Simulation summary

r2SCAN+DMFT at 600 K with a fixed double counting gives La₃Ni₂₆ (P3̄m1) (double counting: fixed, bands: r2scan, kelvin: 600) a magnetic ions' share of the states at the poorer edge of the gap by DMFT, taken as 0 if there is no gap or a wide band sets it of 0.00 %. r2SCAN+DMFT at 600 K with a fixed double counting predicts that Ti₈MnB₁₈ (R3̄m) (double counting: fixed, bands: r2scan, kelvin: 600) has a magnetic ions' share of the states at the poorer edge of the gap by DMFT, taken as 0 if there is no gap or a wide band sets it of 0.00 %.